## 3C-SiC in F-43m, O on C's site next to a vacancy of Si, 3C polytype, charge -1, spin 1/2, about Cs symmetry, nucleus: C with 4 Si at 1.88 to 1.91 Å, 2.94 Å from the atom with the most spin, mean of 2 alike
HSE06 results
smallest-magnitude principal value of the ¹³C hyperfine tensor: 13.2 MHz
principal ¹³C hyperfine coupling constant of intermediate magnitude: 13.4 MHz
largest-magnitude principal value of the ¹³C hyperfine tensor: 24.8 MHz
core-polarization correction to the ¹³C Fermi-contact hyperfine coupling: -3.74 MHz

## cubic C in Fd-3m, substitutional Ti impurity, charge -1, spin 1/2, about D2d symmetry, nucleus: C with 4 C at 1.52 to 1.54 Å, 5.06 Å from the atom with the most spin, mean of 8 alike
HSE06 results
smallest-magnitude principal value of the ¹³C hyperfine tensor: 1.81 MHz
principal ¹³C hyperfine coupling constant of intermediate magnitude: 1.87 MHz
largest-magnitude principal value of the ¹³C hyperfine tensor: 2.12 MHz
core-polarization correction to the ¹³C Fermi-contact hyperfine coupling: 0.08 MHz